SnBrI in Pnma, under biaxial strain of +0.5% in the (001) plane by DFT-LDA => calculated lowest direct bandgap 2.276 eV
BiSb₃S₂Se₂Te₂ in Pm, -3.6% strain applied along the [100] axis by TASK => calculated lowest direct bandgap 0.796 eV
Rb₃K₂LiP₂ in R3̄m by AM05 => calculated lowest direct bandgap 0.966 eV
BeCd₆Te₇ in R3 by GW (G0W0 from r2SCAN) => calculated lowest direct bandgap 1.962 eV
In₂Ga₂S₅Se in C2 by SCAN => calculated lowest direct bandgap 0.535 eV
ZnCd₇SeTe₇ in Pmm2 by HSE06 hybrid DFT => calculated lowest direct bandgap 1.362 eV
GeSi₅C₆ in P4̄m2 by HSE06 hybrid DFT => calculated lowest direct bandgap 2.253 eV
Pb₂MgSi₂O₇ in P4̄2₁m, at the lattice parameters of Ca₂MgSi₂O₇ by HSE06 hybrid DFT => calculated lowest direct bandgap 3.785 eV
YAl₃B₂N₆ in P3m1, under 10 GPa pressure by GGA-PBEsol => calculated lowest direct bandgap 2.041 eV
CuZnHgBS₄ in I4̄, at the lattice parameters of CuZnHgBSe₄ by mBJ => calculated lowest direct bandgap 0.508 eV
NaF₂H in R3̄m by HSE06@PBE => calculated lowest direct bandgap 9.149 eV
MgMoN₂ in P6₃/mmc, under +4.5% shear between [112̄0] and [0001] by HSE06 hybrid DFT => calculated lowest direct bandgap 2.425 eV, median optical excitation energy 6.240 eV, E(ε) − E(0) 11.24 meV per atom, tangential stress 8.386 GPa
RbLiCrO₄ in P6₃ by evGW@r2SCAN => calculated lowest direct bandgap 7.506 eV
HfSnPtS₆ in P3̄1c by sX-LDA => calculated lowest direct bandgap 1.823 eV
CaAl₂Te₄ in I422, under biaxial strain of +3% in the (110) plane by LMBJ => calculated lowest direct bandgap 1.879 eV
Zr₄Pt₄SnGeSi₂ in Pm, +1.2% strain applied along the [001] axis by HSE06 hybrid DFT => calculated lowest direct bandgap 1.498 eV, hole conductivity effective mass (directional harmonic mean) 0.408 mₑ, E(ε) − E(0) 1.736 meV per atom, stress along the uniaxial loading direction (positive for tension) 2.356 GPa
Sr₂HgAsSb in Cmc2₁, under biaxial strain of +1% in the (001) plane by HSE06 hybrid DFT => calculated lowest direct bandgap 0.446 eV, E(ε) − E(0) 1.532 meV per atom, average of the two in-plane principal stresses (tension taken as positive) 0.818 GPa
dimorphite (tetraarsenic trisulfide), under 1 GPa pressure by HSE06+D3 => calculated lowest direct bandgap 2.658 eV
C7H6As2 in P21, on the lattice of C7H6P2 by r2SCAN+D3(BJ) => calculated lowest direct bandgap 1.964 eV
Ga₂Al₃P₅ in Cm by SCAN+rVV10 => calculated lowest direct bandgap 2.338 eV
MgPbZnSe₃ in P3m1 by HSE06 hybrid DFT => calculated lowest direct bandgap 1.587 eV
Hf₂Zr₂S₇Se in P3m1, +1% strain applied along the [0001] axis by HSE12 => calculated lowest direct bandgap 2.143 eV
Li₂MoTe₄ in I4̄2m, under 1 GPa pressure by HSE06 hybrid DFT => calculated lowest direct bandgap 1.067 eV
Ge₂Bi₂S₂Te₃ in R3m, +1.6% biaxial strain parallel to (0001), zero out-of-plane strain by HSE06 hybrid DFT => calculated lowest direct bandgap 0.961 eV